At the HSE06 ΔSCF level, a Si atom (bonded to 3 O at 1.62 to 1.64 Å and 1 Si at 2.37 Å; 1.4 Å from the defect's centre; 3.5 Å into the amorphous SiO2 from the interface at the Ga face (0001) of GaN) at an O vacancy (charge 0; 2.5 Å into the amorphous SiO2 from the interface at the Ga face (0001) of GaN) in a stack of SiO2 on the polar faces of GaN (remark: atoms' shifts narrowly missed their lab check; one small model of the interface; the frozen core made Si's shifts 12% too large in test molecules) shows a Si 2p CLS vs. the same atom with the defect absent of -0.79 eV. According to HSE06 ΔSCF, a Si atom (bonded to 3 O at 1.61 to 1.72 Å and 1 C at 1.79 Å; 3.0 Å from the defect's centre; 0.4 Å into the amorphous SiO2 from the interface) at Si on C's site (charge +2; 2.6 Å into the 4H-SiC from the interface) in a stack of SiO₂ on a 4H-SiC(112̄0) substrate (remark: atoms' shifts narrowly missed their lab check; one small model of the interface; includes a wider rearrangement of the stack; atoms move off their sites; the frozen core made Si's shifts 12% too large in test molecules; includes this model's interface dipole; not converged with the cell's size) has a Si 2p BE shift (reference: mean peak position inside defect-free 4H-SiC) of 3.42 eV. According to HSE06 ΔSCF, a Si atom (bonded to 3 Si at 2.35 to 2.42 Å; 0.0 Å from the defect's centre; 0.4 Å into the Si from the Si/SiO2 interface at the channel's lower face) at a Si dangling bond (backed by three Si) (charge -1; 0.4 Å into the Si from the Si/SiO2 interface at the channel's lower face) in a stack of ZrO₂ on SiO₂/Si(001) (remark: atoms' shifts narrowly missed their lab check; one small model of the interface; the frozen core made Si's shifts 12% too large in test molecules) has a Si 2p core-level binding-energy shift ΔEB from the average peak position inside the pristine silicon of -1.42 eV. At the HSE06 ΔSCF level, a Si atom (bonded to 1 Cl at 2.14 Å and 3 Si at 2.31 to 2.41 Å; bonded to the added Cl; 1.0 Å into the Si from the interface) at a Si dangling bond (backed by three Si) with added Cl (charge 0; at the interface) in a stack of HfO₂ on (001) silicon (remark: atoms' shifts narrowly missed their lab check; one small model of the interface; the frozen core made Si's shifts 12% too large in test molecules) shows a Si 2p core-level binding-energy shift ΔEB from the average peak position inside the pristine silicon of 0.72 eV. At the r2SCAN ΔSCF on HSE06 geometries level, a Si atom (bonded to 4 O at 1.58 to 1.70 Å; 2.3 Å from the defect's centre; 0.9 Å into the amorphous SiO2 from the interface) at interstitial H (charge +1; 1.7 Å into the amorphous SiO2 from the interface) in a stack of amorphous Hf₀.₅Zr₀.₅O₂ film on amorphous SiO₂ (remark: atoms' shifts narrowly missed their lab check; one small model of the interface; the frozen core made Si's shifts 12% too large in test molecules) shows a Si 2p CLS vs. the same atom with the defect absent of 1.03 eV. According to HSE06 ΔSCF, a Si atom (bonded to 1 H at 1.48 Å, 2 Si at 2.35 Å and 1 Ge at 2.39 Å; bonded to the added H; 1.6 Å into the Si0.75Ge0.25 from the Si0.75Ge0.25/SiO2 interface at the channel's upper face) at a Si vacancy with added 2 H (charge -1; spin moment 1 μB; 2.5 Å into the Si0.75Ge0.25 from the Si0.75Ge0.25/SiO2 interface at the channel's upper face) in a stack of Si₀.₇₅Ge₀.₂₅(001) channel strained to Si with HfO₂/SiO₂ as gate dielectric (remark: atoms' shifts narrowly missed their lab check; one small model of the interface; the alloy is an ordered stand-in; the mean of any spin-split line; the frozen core made Si's shifts 12% too large in test molecules) has a Si 2p binding energy minus its average over interior sites of the Si₀.₇₅Ge₀.₂₅ without the defect of -0.45 eV. According to HSE06 ΔSCF, a Si atom (bonded to 3 O at 1.62 to 1.64 Å and 1 Si at 2.39 Å; 1.5 Å from the defect's centre; 1.3 Å into the amorphous SiO2 from the interface) at an O vacancy (charge 0; 2.7 Å into the amorphous SiO2 from the interface) in a stack of SiO2 on Si(001) under 1.5% biaxial compression (remark: atoms' shifts narrowly missed their lab check; one small model of the interface; the frozen core made Si's shifts 12% too large in test molecules; includes this model's interface dipole) has a Si 2p core-level binding-energy shift ΔEB from the average peak position inside the pristine silicon of 3.09 eV. At the r2SCAN ΔSCF on HSE06 geometries level, a Si atom (bonded to 3 O at 1.61 to 1.65 Å and 1 Si at 2.43 Å; 1.3 Å from the defect's centre; 5.3 Å into the amorphous SiO2 from the other interface) at an O vacancy (charge 0; 5.2 Å into the amorphous SiO2 from the interface) in a stack of SiO₂/Si₃N₄ (remark: atoms' shifts narrowly missed their lab check; one small model of the interface; the frozen core made Si's shifts 12% too large in test molecules; includes this model's interface dipole) shows a Si 2p core-level shift with respect to the mean binding energy in the interior of a-Si₃N₄ without the defect of 0.87 eV. At the PBEsol ΔSCF on HSE06 geometries level, a Si atom (bonded to 4 Si at 2.34 to 2.35 Å; 2.6 Å from the defect's centre; 7.5 Å into the Si from the interface) at interstitial H (charge -1; 7.3 Å into the Si from the interface) in a stack of pseudomorphic Si₀.₅Ge₀.₅ layer on the Si(001) substrate (remark: atoms' shifts narrowly missed their lab check; one small model of the interface; the frozen core made Si's shifts 12% too large in test molecules; includes this model's interface dipole) shows a Si 2p binding energy minus its average over interior sites of the Si₀.₅Ge₀.₅ without the defect of -0.42 eV, an initial-state term of the Si 2p XPS chemical shift, measured from the mean peak position within the Si₀.₅Ge₀.₅ layer of the defect-free model of -0.45 eV and a core-hole relaxation part of the Si 2p chemical shift with respect to the mean line inside the defect-free Si₀.₅Ge₀.₅ of 0.03 eV. According to PBEsol ΔSCF on r2SCAN geometries, the Ta_{Zr}-Si_{Zr} associate in monoclinic ZrO₂ (charge +1, atom: Si with 4 O at 1.64 to 1.71 Å, part of the defect) (remark: such values missed their lab check; the frozen core may make Si's shifts 10 to 20% too large) has a Si 2p core-level binding energy shift relative to substitutional Si on the Zr site in charge state 0 of 0.05 eV. At the PBEsol ΔSCF on r2SCAN geometries level, the Hᵢ-S_{C} associate in 4H-SiC (4H polytype, charge +1, on the C site with 4 Si at 1.89 Å, atom: Si with 1 H at 1.50 Å, 3 C at 1.86 Å and 1 S at 2.34 Å, 1.5 Å from the defect) (remark: such values missed their lab check; the frozen core may make Si's shifts 10 to 20% too large) shows a ΔEB(Si 2p) relative to the same site in the perfect lattice of 0.09 eV and a Si 2p BE shift referenced to the mean over Si sites in the pristine host of 0.12 eV. At the PBEsol ΔSCF on HSE06 geometries level, a Si atom (bonded to 1 O at 1.65 Å and 3 Si at 2.37 to 2.49 Å; 1.3 Å from the defect's centre; 0.4 Å into the Si from the Si/SiO2 interface at the channel's upper face) at an O vacancy (charge 0; 0.1 Å into the amorphous SiO2 from the Si/SiO2 interface at the channel's upper face) in a stack of HfO₂ on SiO₂/Si(001) (remark: atoms' shifts narrowly missed their lab check; one small model of the interface; the frozen core made Si's shifts 12% too large in test molecules) shows a Si 2p CLS vs. the same atom with the defect absent of -0.56 eV, an initial-state contribution to the Si 2p core-level shift relative to the same atom without the defect of -0.15 eV and a final-state contribution to the Si 2p core-level shift relative to the same atom without the defect of -0.41 eV.